Calculated properties

formula  symmetry  theory  energy of formation [eV per atom]
SnReS2Se2  P3m1, trigonal  rev-vdW-DF2  -0.21
Hf3Sn3N8  R3, rhombohedral  PET-OMat-S (machine-learned potential)  -0.62
Mg6HgTe7  R3m, rhombohedral  PET-OMAD-S (machine-learned potential)  -0.72
FeNiP2S6  C2, monoclinic  vdW-DF-cx  -0.35